{"formula": "cubic beryllium phosphide", "sg": "P213, #198", "xc": "r2SCAN+rVV10", "V/N [Å^3/atom]": 13.3}
{"formula": "BaHg2Zn2S5", "sg": "P2221", "xc": "r2SCAN+rVV10", "V/N [Å^3/atom]": 23.2}